Q: What does PET-OMat-S (machine-learned potential) give for Cr2 Pt1 (Fd3̄m, #227)?
A: The cell volume per atom is 12.8 Å^3/atom.

Q: What does PET-OMAD-S+D3(BJ) (machine-learned potential) give for C5 P4 (R3c, #161)?
A: The cell volume per atom is 17.4 Å^3/atom.

Q: What does HSE06 hybrid DFT give for Ga1 Hf2 Sb3 (P4̄m2, #115) (under 3 GPa)?
A: The cell volume per atom is 21.4 Å^3/atom.

Task: estimate the MACE-MPA-0 (machine-learned potential) result for Hg1 Zn8 (I4/mmm, #139).
Answer: cell volume per atom 16.1 Å^3/atom